| formula | space group | case | method | remark | result |
|---|---|---|---|---|---|
| Zn replacing Ti at the (011) twin boundary of C54-type TiSi₂ | - | 3.53 solute atoms per nm², with a the shortest axis and c the longest | r2SCAN + Landauer transport | this method missed its lab check on pure metals' clean boundaries; may not be converged | increase in resistance-area product over the clean boundary 2.1 fΩ m²; RA 2.92 fΩ m²; average electron reflection coefficient 64.1 %; ballistic Landauer conductance per unit area 0.2193 ×10¹⁵ S/m² |
| P42/nmc ZrO₂ containing 6.25 cation% La, 6.25 cation% Y and compensating vacancies on 3.12% of O sites | - | 0 GPa, Zr₂₈La₂Y₂O₆₂ quasirandom supercell, single configuration | HSE06 on r2SCAN+rVV10 geometries | the same calculation in r2SCAN+rVV10 missed its lab check; the polar phase is strongly distorted | energy referenced to the polar Pca21 structure -25.6 meV per formula unit |
| short-circuited SrRuO₃/BaTiO₃/SrRuO₃ (001) capacitor with a tetragonal P4mm film and SrO-terminated electrodes | - | 17 cation layers, TiO₂-terminated, -2% biaxial strain, cubic perovskite SrRuO₃ strained to match the film, abrupt interfaces, single domain | RPBE on r2SCAN+rVV10 geometries | the same calculation in r2SCAN+rVV10 missed its lab check; sensitive to spin; a band edge is near the Fermi level in r2SCAN+rVV10, so carriers may spill into the film; includes any change in the interface's bonding | n-type SBH difference between polarization states (away from minus toward the electrode) 1.13 eV |
| amorphous hydrogenated silicon carbonitride (a-SiCN:H) containing 39 at.% hydrogen (Si₃₆N₂₂C₂₈H₅₄ model) | - | reaction Si-CH3 + HBr → Si-Br + CH4 of one molecule with one Si-CH3 bond, one bond chosen for product stability, 1.87 Å long, coordination 2 N + 2 C at the attacked Si and 3 H + 1 Si at the leaving C, angles to the bond at that C 110°, 111°, 113° | r2SCAN on r2SCAN+rVV10 geometries | the same calculation in r2SCAN+rVV10 missed its lab check on reaction energies; the glass is a bond-switching model | reaction energy ΔE (from the isolated molecule and bare glass, byproduct released as gas, negative if favorable) -1.33 eV |
| one Ag atom on suspended graphene containing a single C vacancy | - | - | HSE06+rVV10 on r2SCAN+rVV10 geometries | not checked against measurements | cross-layer diffusion barrier starting at the landing site 3.07 eV; through-sheet diffusion barrier from the deepest site 3.05 eV |
| Ga₂O₃ in the amorphous phase | - | Ga atom (bonded to 5 O; 3.92 Å from the defect) at an O vacancy (charge +2; the missing O was bonded to 3 Ga; nearest metals Ga at 2.1 Å, Ga at 2.4 Å, Ga at 3.0 Å, Ga at 3.2 Å and Ga at 3.5 Å) | LAK on r2SCAN geometries | such values missed their lab check; a learned potential made the glass; the structure isn't a minimum in HSE06; includes a lasting rearrangement of the glass | ⁷¹Ga quadrupole coupling constant (C_Q) 10.0 MHz |
| bare amorphous InGaZnO4 | - | surface Zn atom (bonded to 3 O, and to N of the adsorbate; 1.5 Å below the adsorbate-free surface's top heavy atom) beside intact adsorbed Ti(NMe2)4, coverage 0.86 per nm² | HSE06 ΔSCF on r2SCAN+rVV10 geometries | its lab check passed, but had no case like this; one small patch, and a learned potential made the glass; its calibration, in a metal, may not carry over; at best metastable, as a reacted form is lower | binding energy Eb of the zinc 2p3/2 level with respect to the vacuum level of the surface without adsorbates (calibrated to one measured line) 1027.19 eV |
| beta-Si₃N₄ | P6₃/m | interstitial O atom (Oᵢ), charge state -2, free-carrier scattering neglected, defect concentration 1 × 10²⁰ cm⁻³, directionally averaged | PBEsol (partly with r2SCAN force constants) + T-matrix and Boltzmann transport | the same calculation in r2SCAN missed its lab check on dopants that give free carriers; the defect's scattering is probably a little low; this method makes the pure crystal's conductivity far too high | lattice thermal conductivity κL at 300 K for a boundary mean free path of 20 nm 16.9 W/(m·K); lattice thermal conductivity κL at 300 K for a boundary mean free path of 100 nm 33.2 W/(m·K); lattice thermal conductivity κL at 300 K for a boundary mean free path of 1000 nm 61.1 W/(m·K) |
| gaseous Ir(EtCp)(C2H4)⁺ | - | cation of: (ethylcyclopentadienyl)(ethylene)iridium | ωB97M-V//ωB97X-D3(BJ) | - | ground-state spin multiplicity (2S + 1) 2 |
| N-for-O substitution in amorphous In-Zn oxide with 1 In to every 2 Zn | - | O site originally coordinated by three Zn atoms at 1.86, 1.90 and 1.90 Å | DFT (r2SCAN) | a learned potential made the glass; not checked against measurements, and a related check on crystals missed; the RPA puts such levels lower in energy; one site in one model | charge-state transition level (+/−) under the CBM 0.23 eV |
| decomposition of adsorbed MoH₂ to adsorbed MoH and adsorbed H on the silicon-terminated (101̄1) face of hexagonal MoSi₂ | - | - | RPBE//rev-vdW-DF2 | the surface itself rearranges; an adsorbed atom has sunk below the surface; the barrier may be far too high, as the path may not begin at the reactant's lowest pose | energy barrier for the surface reaction from the adsorbed initial state 0.28 eV |
| cubic HfN | Fm3̄m | slip by 1/2[110] on (001) | DFT (r2SCAN) | not checked against measurements | unstable stacking energy, atoms relaxed laterally as well as along the fault normal 2549 mJ/m²; u_max/u_slip on the γ-line, relaxed both normal to the plane and sideways 0.5 |
| HfO₂ glass | - | reaction Hf-O + H2O → Hf-OH + H-O of one molecule with one Hf-O bond, one representative scissile bond (2.2 Å), attacked Hf centre bound to 6 O, leaving-group O bound to 4 Hf at 99°, 102° and 105° to the scissile bond | rev-vdW-DF2 on r2SCAN+rVV10 geometries | barely checked against measurements; a learned potential made the glass; other bonds change too; probably about 0.2 eV too low, to judge by coupled cluster on molecules; the search is unsure in glasses with a metal; includes the molecule's move from another atom, where it may react more easily; the attacked bond doesn't fully break; a higher saddle may lie on the way | activation barrier ΔE‡ referenced to the molecule's most stable precursor state at the bond 2.85 eV |
| amorphous In-Ga oxide (In:Ga = 2:1) | - | Ga atom (neighbours O at 1.87, 1.89, 1.95 and 1.98 Å; H at 1.93 Å; nearest metal In at 3.03 Å; 1.93 Å from the defect) at an O vacancy holding one H (charge -1; as H on metal; the missing O was bonded to 3 In and 1 Ga; nearest metals In at 1.7 Å, Ga at 2.2 Å, In at 2.2 Å, Ga at 2.5 Å and Ga at 3.5 Å) | HSE06 on r2SCAN geometries | such values missed their lab check; a learned potential made the glass; metals trap two of the electrons, and in HSE06 such forms are almost never as stable as charge +1 | ⁷¹Ga quadrupole coupling constant (C_Q) 11.0 MHz; EFG asymmetry parameter η 0.34 |
| transition state in the aqueous cleavage of the Si-H bond of SiH(SiH3)2-H (a cluster model of silicon) by water | - | 2 further explicit waters, in pure water, direct path with no adduct; at this point: Si-O forms, Si-H breaks and 3 H transfers | ωB97M-V/SMD//B3LYP-D4 | - | Wiberg bond index of the Si–H bond to the leaving group 0.43; net atomic charge of the silicon centre from intrinsic atomic orbitals 0.58 e; IAO partial charge of the leaving hydrogen atom -0.31 e; Wiberg index for the partially formed Si-O bond 0.61 |
| the aqueous equilibrium [Cu(H3SiO4)(H2O)5]⁺ ⇌ [Cu(H3SiO4)(OH)(H2O)3] + H2O + H⁺ | - | ligand, in any protonation state: silicate | LC-ωPBE-D3(BJ)/SMD//B3LYP-D4 with no outer waters and a literature proton hydration energy | the same calculation in ωB97M-V/SMD missed its lab check; the method's mean absolute error on like measurements is 4.1 log units | dissociation constant (pKa, 25 °C) 6.5 |
| glassy AlOF | - | reaction Al* + 3 F* + pyridine(g) → Al vacancy + AlF3(py)(g) (py = pyridine) at a top Al atom (originally bonded to 4 F and 2 O), on a reconstructed surface, cell area 1.39 nm² | HSE06-D3(BJ)//r2SCAN+rVV10 | not checked against measurements; one site of one small amorphous model | ΔE_rxn per atom removed (overall reaction) 3.34 eV |
| cubic Cu | Fm3̄m | Al-Al pair (Al on Cu's site), separated by 3.58 Å, their lattice sites by 3.57 Å, 4 host atoms adjacent to both, 108-site supercell | DFT (r2SCAN) | - | relaxation volume difference ΔΩ_rel (pair minus sum of isolated defects) -0.2 Å^3; largest displacement among the host lattice atoms 0.03 angstrom; partial charge on aluminum from Bader analysis 1.75 e; closest Al-Cu contact 2.54 angstrom; off-center displacement of Al 0.00 angstrom |
| amorphous Ga-Zn oxide (Ga:Zn = 5:1) | - | Ga atom (bonded to 4 O; 3.93 Å from the defect) at an O vacancy (charge 0; the missing O was bonded to 3 Ga; nearest metals Ga at 1.6 Å, Ga at 1.6 Å, Ga at 2.3 Å, Ga at 3.3 Å and Ga at 3.7 Å) | HSE06 on r2SCAN geometries | such values missed their lab check; a learned potential made the glass | ⁷¹Ga quadrupole coupling constant (C_Q) 17.1 MHz |
| entrance-channel complex of the gas-phase In(CH₃)₃ + Zn(C₂H₅)₂ → In(C₂H₅)(CH₃)₂ + Zn(C₂H₅)(CH₃) exchange reaction | - | spin multiplicity 1 | PBE0-D3(BJ)//ωB97X-D3(BJ) | not checked against measurements | relative enthalpy ΔH at 298 K (isolated reactants taken as zero) -26.0 kJ mol⁻¹ |
| the reaction Ru(acac)2(CO)2(g) + 2 Al(CH3)3(g) → Ru(s) + 2 Al(acac)(CH3)2(g) + 3/4 Hacac(g) + 1/4 CO2(g) | - | Hacac: acetylacetone (enol), acac: acetylacetonate | RPBE//rev-vdW-DF2 | this method missed its lab check, putting depositions too far uphill | electronic reaction energy ΔEr -4.00 eV; thermodynamic driving force as ΔG of reaction at 200 °C, each gas at 1 bar -3.53 eV; thermodynamic driving force as ΔG of reaction at 300 °C, each gas at 1 bar -3.46 eV; thermodynamic driving force as ΔG of reaction at 400 °C, each gas at 1 bar -3.39 eV |
| zinc-blende BAs | - | F incorporated on the As sublattice (FAs), q = +1, spin 1/2, with off-center relaxation of F, phonon-electron scattering omitted | HSE06 (partly with r2SCAN force constants) + T-matrix and Boltzmann transport | the same calculation in r2SCAN missed its lab check on dopants that give free carriers; leaves out scattering by the defect's spin or reorientation; from a small supercell, whose images affect the defect strongly | n_defect for a 10% reduction in κL at 300 K 2.5e+17 cm⁻³; n_defect for a 50% reduction in κL at 300 K 2.5e+18 cm⁻³ |
| bixbyite In₂O₃ | Ia3̄ | Y incorporated on the In sublattice (YIn), 1 × 10²⁰ cm⁻³ neutral defects on C2 indium sites | r2SCAN + T-matrix and Boltzmann transport | this method missed its lab check | lattice thermal conductivity κL at 300 K for a boundary mean free path of 20 nm 3.78 W/(m·K); lattice thermal conductivity κL at 300 K for a boundary mean free path of 100 nm 6.35 W/(m·K); lattice thermal conductivity κL at 300 K for a boundary mean free path of 1000 nm 10.7 W/(m·K) |
| the first transition state in the aqueous cleavage of the Ge-O bond of Ge(OH)2F-OSiH3 (a cluster model of SiGe's oxide) by HF2⁻ | - | 3 further explicit waters, etchant at 1 mol/L, associative path; at this point: Ge-F forms | B3LYP-D4/C-PCM | - | Ge(central)–O(leaving) bond length 1.756 angstrom; magnitude of the imaginary vibrational frequency 59 cm⁻¹; Ge-F distance (forming bond) 2.692 angstrom; angle of the bond being formed to the leaving-group bond 82 ° |
| the gas-phase dissociative electron attachment e⁻ + SiMeF2 → SiMeF⁻ + F | - | - | PBE0-D3(BJ)//ωB97X-D3(BJ) | not checked against measurements | thermodynamic threshold energy at 0 K 4.70 eV |
| six-coordinated surface site of GaF₃(011̄2) | - | reaction Ga(CH3)2* + F* + CH4(g) → Ga(CH3)3* + HF(g) at a top Ga atom (originally bonded to 6 F), 2.01 nm² surface cell | HSE06-D3(BJ)//r2SCAN+rVV10 | not checked against measurements; a state may be metastable | ΔE_uptake of the ligand 1.59 eV |
| appearance of H⁺ from gaseous (CF₃)₂CHOH under electron impact (co-products: CF₃CH(O)CF₃ + 2 e⁻) | - | parent molecule: hexafluoroisopropanol | PBE0-D3(BJ)//ωB97X-D3(BJ) | - | thermodynamic threshold energy at 0 K 18.10 eV |
| single gas-phase pair of neutral Ca and Ti atoms | - | best candidate found for the electronic ground state | scalar-relativistic r2SCAN | - | excitation energy from the lowest to the next electron configuration found at 1.8 Å 0.32 eV; excitation energy from the lowest to the next electron configuration found at 2 Å 0.67 eV; excitation energy from the lowest to the next electron configuration found at 2.2 Å 0.48 eV; excitation energy from the lowest to the next electron configuration found at 2.4 Å 0.39 eV |
| cubic TiN | Fm3̄m | [111] compression with full transverse and shear relaxation | RPBE | - | compressive true stress σ_true at 21% compressive strain 64.8 GPa; compressive true stress σ_true at 22% compressive strain 62.7 GPa |
| orthorhombic Hf₀.₅Zr₀.₅O₂ thin film between (111)-oriented TiN electrodes, with 5.6 additional oxygen atoms per square nanometer | - | added Al atom (bonded to 3 O at 1.93 to 2.14 Å and 3 N at 2.00 to 2.04 Å; in the electrode's outer plane that the polarization points towards) at Al on Ti's site (in the electrode's outer plane that the polarization points towards) in a stack | LAK ΔSCF on r2SCAN geometries | atoms' shifts narrowly missed their lab check; one small model of the interface; the oxide has a head-to-head domain wall; the oxide's binding energies are probably too high | Al 2p BE (vs. EF, calibrated to one measured line) 75.57 eV |
| clean (110) surface of tungsten | - | bis(cyclopentadienyl)dihydridomolybdenum adsorbed on a full inhibitor layer of acetic acid (bound by AcOH → C2H3O2* + ½ H2; 7.4 per nm²), cell footprint 1.48 nm², gas pressure set to 10 Pa | transition-state theory on rev-vdW-DF2//r2SCAN+rVV10 | not checked against measurements; with estimated vibrations | log10(equilibrium coverage) of the molecularly adsorbed species at 250 °C, as a fraction of sites and with reactions neglected -9.8 |
| single gas-phase pair of neutral Cu and Os atoms | - | lowest state found, impact parameter b = 0, vs. Ecm | scalar-relativistic LDA | not checked against measurements | r_min(E = 300 eV) 0.864 angstrom; r_min(E = 1000 eV) 0.653 angstrom; r_min(E = 3000 eV) 0.4795 angstrom |